Simulation summary

We ran mBEEF on VCo3 (space group I4/mmm) (remark: doubtful: it includes the strain energy of another functional's geometry) and found that its formation energy is -0.18 eV per atom. We ran SevenNet-0 (machine-learned potential) on TiPtNiZn (space group I-4m2) (remark: doubtful: it relaxed to a cell whose proportions differ from the given one's by over 8%) and found that its formation energy is -0.64 eV per atom. We ran GGA-PBEsol on Ga4SiC4 (space group P63mc) and found that its formation energy is 0.38 eV per atom. We ran rMS-RPBEl on ordered Cu3Sn0.5Ge0.5 (space group P4/mmm) (remark: doubtful: it includes the strain energy of another functional's geometry) and found that its formation energy is -0.01 eV per atom. When Rh4Co2In2BC (space group I4/mmm) is calculated with GGA-PBEsol, the formation energy is -0.22 eV per atom. We ran OFR2 on ordered In0.25Ga0.25Al0.5Sb (space group P222) and found that its formation energy is 0.03 eV per atom. We ran SevenNet-l3i5 (machine-learned potential) on MgInCl5 (space group Immm) and found that its formation energy is -1.29 eV per atom. We ran LAK on Hf3TaAl2C2 (space group P-3m1) (P-3m1 configuration, 17% heteroatomic pairs) (remark: doubtful: it includes the strain energy of another functional's geometry) and found that its formation energy is -0.72 eV per atom. We ran LDA on Nb2WSi3C6 (space group P3m1) (remark: doubtful: it includes the strain energy of another functional's geometry) and found that its formation energy is 0.15 eV per atom. We ran PET-OMat-S+D3(BJ) (machine-learned potential) on AlInSe3 (space group R3m) and found that its formation energy is -0.63 eV per atom. We ran r²SCAN on ordered AgAl0.5Ga0.5S2 (space group I-4) and found that its formation energy is -0.78 eV per atom. We ran HSE06 on HfTiIn4Al6 (space group I-42m) and found that its formation energy is -0.11 eV per atom. When La4AsSe7 (space group P-4m2) is calculated with HSE06, the formation energy is -1.86 eV per atom. When Ru3Ni2Cu (space group P3m1) is calculated with r²SCAN, the formation energy is 0.16 eV per atom. When Ga6AlPSb6 (space group Imm2) is calculated with GAM, the formation energy is -0.10 eV per atom. When Li2NbVS4 (space group P-6m2) is calculated with HSE06 (remark: doubtful: it includes the strain energy of another functional's geometry), the formation energy is -1.37 eV per atom. When Al7PSb6 (space group I-4m2) is calculated with r²SCAN, the formation energy is -0.30 eV per atom. When Eu2CuAu3Ge4 (space group C222) is calculated with GGA-PBEsol, the formation energy is -0.55 eV per atom. We ran OFR2 on Li2SrCrO4 (space group I-42m) and found that its formation energy is -2.31 eV per atom. When Ba2LaRhO6 (space group C2/m) is calculated with GGA-PBEsol, the formation energy is -2.38 eV per atom. We ran RPA@PBEsol on TiRhCoCd (space group F-43m) (remark: doubtful: it includes the strain energy of another functional's geometry) and found that its formation energy is -0.31 eV per atom. When ScSnBr5 (space group Immm) is calculated with PET-MAD-S 1.6 (machine-learned potential), the formation energy is -1.48 eV per atom. We ran rVV10 on Zr4Ti4Ag3Hg (space group I4mm) and found that its formation energy is -0.07 eV per atom. When Pt4Zr4CN (space group C2/m) is calculated with HSE06 (remark: doubtful: it includes the strain energy of another functional's geometry), the formation energy is 0.27 eV per atom.